First-principles data

Q: What does HSE06 give for La2PtGeI2 in P3m1?
A: The theoretical band gap is 0.5 eV.

Task: estimate the HSE06 result for Sr$_2$NBr in R-3m.
Answer: theoretical band gap 2.9 eV

Q: What does GW (G0W0@r2SCAN) give for RbTaP$_2$O$_8$ in C2/c (start: r²SCAN)?
A: The theoretical band gap is 6.6 eV.

Task: estimate the HSE06 result for TeBr$_2$Cl$_2$ in I-42m.
Answer: theoretical band gap 3.6 eV

Q: What does optB86b-vdW give for SrCaN in C2/m?
A: The theoretical band gap is 0.0 eV.

Q: What does r2SCAN give for KSCl5 in P1?
A: The theoretical band gap is 2.5 eV.

Task: estimate the r2SCAN+rVV10 result for aluminum tin sulfide (Al$_2$SnS$_4$) in I4.
Answer: theoretical band gap 2.3 eV

Task: estimate the HSE06 result for Sr3As11P3 in P1.
Answer: theoretical band gap 1.6 eV